Simulation summary

- GeSb2Se2Te2 (space group R-3m, #166), -1% biaxial strain in the (10-10) plane: DFT (PBEsol) lowest optical phonon at the zone centre (negative if imaginary) 25.68 cm⁻¹
- Al7P2As2Sb3 (space group I-4m2, #119): DFT (PBEsol) lowest optical phonon at the zone centre (negative if imaginary) 46.38 cm⁻¹
- Hg3Zn2S5 (space group Imm2, #44): DFT (PBEsol) lowest optical phonon at the zone centre (negative if imaginary) 24.88 cm⁻¹, mean lattice thermal conductivity at 300 K 1.591 W/(m K), mean lattice thermal conductivity at 300 K with a single isotope of each element 1.609 W/(m K)
- BaNiSnGe2 (space group I4mm): MACE-MPA-0 (machine-learned potential) lowest optical phonon at the zone centre (negative if imaginary) 80.72 cm⁻¹
- V6N (space group P-31m, #162): DFT (PBEsol) lowest optical phonon at the zone centre (negative if imaginary) -70.83 cm⁻¹
- MgAuIn (space group F-43m, #216): r2SCAN meta-GGA lowest optical phonon at the zone centre (negative if imaginary) 127.4 cm⁻¹, electron-phonon coupling constant λ 0.339, electrons' mean free path at 300 K 17.29 nm
- Ba2SrNBi (space group P4/mmm): DFT (PBEsol) lowest optical phonon at the zone centre (negative if imaginary) -65.28 cm⁻¹
- BaCa2Br6 (space group P-31m, #162), +2.4% uniaxial strain along [0001]: HSE06 hybrid DFT lowest optical phonon at the zone centre (negative if imaginary) 31.04 cm⁻¹